DFT results

Within PBEsol on HSE06 geometries, Ta on Al's site in wurtzite AlN (space group P63mc) (charge 0, spin 1, about C3v symmetry, nucleus: Al with 4 N at 1.89 to 1.97 Å, 4.62 Å from the atom with the most spin) (remark: the isotropic part lacks core polarization) is found to have an isotropic component of the aluminum-27 hyperfine interaction of -1.11 MHz and a ²⁷Al anisotropic hyperfine constant b (A∥ = a + 2b) of -0.06 MHz.